| Crystal | System | Theory | Remark | Result |
|---|---|---|---|---|
| clean Ge(100)-p(2×2) with buckled dimers | Mg atom (in C5H5Mg; bonded to 5 C, and to 2 Ge of the surface) of the adsorbed product of the step MgCp2 → Mg(C5H5)* + C5H5*, surface coverage 0.78 nm⁻² | r2SCAN+rVV10 | the product may have lower forms | min. Mg-C bond distance 2.33 angstrom; Mg-C bond length (max) 2.34 angstrom; shortest Mg(adsorbate)–Ge(surface) bond length 2.73 angstrom; d_max(Mg–Ge_surf) 2.75 angstrom; height z (z = 0 at the top heavy atom of the adsorbate-free surface) 1.5 angstrom |
| bare Ta(110) | Mg atom (in C10H8Mg; bonded to 7 C, and to 3 Ta of the surface) of reacted MgCp2 (split into C10H8Mg (on Ta) and 2 × H (on Ta)), coverage 0.81 per nm² | r2SCAN+rVV10 | other products may be lower | min. Mg-C bond distance 2.26 angstrom; Mg-C bond length (max) 2.54 angstrom; shortest Mg(adsorbate)–Ta(surface) bond length 2.77 angstrom; d_max(Mg–Ta_surf) 3.47 angstrom; height z (z = 0 at the top heavy atom of the adsorbate-free surface) 2.6 angstrom |